Computed values

compound, system, method, remark, result
S substituting for Mo at the (112)[1-10] symmetric tilt grain boundary in C11b MoSi2, "substituting on the most open Mo site, one solute atom per 0.82 nm²", DFT (r2SCAN), not checked against measurements; the solute relaxes over 1 Å off that site, segregation energy from a substitutional site in bulk MoSi2 (negative if bound) -2.14 eV
S substituting for Si at the coincidence interface of tetragonal MoSi2(110) with Ti-terminated TiN(111), "one solute atom per 0.71 nm², matched at 4:9 surface cells, rotated by 0.1°, TiN strained by 0.9% and 0.6%", DFT-PBEsol, "not checked against measurements; an idealized interface, with no sites tried inside the TiN", segregation energy from a substitutional site in bulk MoSi2 (negative if bound) (most stable site) -1.30 eV